Calculated properties

amorphous In-Ga-O with In:Ga = 3:1, O atom (bonded to 1 In and 2 Ga; 2.49 Å from the defect) at interstitial H (charge +1; as a hydroxyl; nearest metals In at 2.6 Å, In at 2.6 Å, Ga at 2.8 Å, In at 2.8 Å and In at 3.2 Å); HSE06 on r2SCAN geometries (remark: such values missed their lab check; a learned potential made the glass; includes a lasting rearrangement of the glass); ¹⁷O quadrupolar coupling constant C_Q 6.00 MHz